tetragonal Mo3Ta [P4/nmm]
functional: r2SCAN
unscreened plasma energy of free electrons: 6.56 eV
least unscreened plasma energy over polarisations: 6.18 eV
lowest plasmon: 10.92 eV
plasmonic quality −ε1/ε2 at 633 nm: 0.04
sunlight absorbed by an opaque piece: 35 %
daylight through a 10 nm film: 15 %

hexagonal Al3ZnSc2 [P6_3/mmc]
functional: r2SCAN
unscreened plasma energy of free electrons: 3.89 eV
least unscreened plasma energy over polarisations: 3.70 eV
lowest plasmon: 14.82 eV
plasmonic quality −ε1/ε2 at 633 nm: 0.02
sunlight absorbed by an opaque piece: 41 %
daylight through a 10 nm film: 21 %

orthorhombic AlTi [Pmma]
functional: r2SCAN
unscreened plasma energy of free electrons: 3.09 eV
least unscreened plasma energy over polarisations: 2.55 eV
lowest plasmon: 16.24 eV
sunlight absorbed by an opaque piece: 45 %
daylight through a 10 nm film: 22 %
width of hyperbolic range: 0.00 eV

CoNi [I41/amd]
functional: r2SCAN
unscreened plasma energy of free electrons: 7.13 eV
lowest plasmon: 11.85 eV
plasmonic quality −ε1/ε2 at 633 nm: 0.36
sunlight absorbed by an opaque piece: 29 %
daylight through a 10 nm film: 17 %
width of hyperbolic range: 0.00 eV

ScZrIn6 [P4/mmm]
functional: r2SCAN
unscreened plasma energy of free electrons: 5.36 eV
least unscreened plasma energy over polarisations: 5.30 eV
lowest plasmon: 12.53 eV
plasmonic quality −ε1/ε2 at 633 nm: 0.17
sunlight absorbed by an opaque piece: 34 %
daylight through a 10 nm film: 17 %

Cu4Au4In [I4/m]
functional: r2SCAN
unscreened plasma energy of free electrons: 6.85 eV
least unscreened plasma energy over polarisations: 6.04 eV
plasmonic quality −ε1/ε2 at 633 nm: 1.4
sunlight absorbed by an opaque piece: 23 %
daylight through a 10 nm film: 37 %
width of hyperbolic range: 0.00 eV

tetragonal PtMg3Sc4 [P4/mmm]
functional: r2SCAN
unscreened plasma energy of free electrons: 3.34 eV
least unscreened plasma energy over polarisations: 3.15 eV
lowest plasmon: 12.01 eV
plasmonic quality −ε1/ε2 at 633 nm: 0.26
sunlight absorbed by an opaque piece: 42 %
daylight through a 10 nm film: 33 %

monoclinic Cu2TlCs2Cl6 [C2/m]
functional: r2SCAN+U+rVV10
unscreened plasma energy of free electrons: 1.49 eV
least unscreened plasma energy over polarisations: 0.67 eV
lowest plasmon: 1.17 eV
interband onset: 0.65 eV
width of clear window above plasmon: 0.26 eV
sunlight absorbed by an opaque piece: 86 %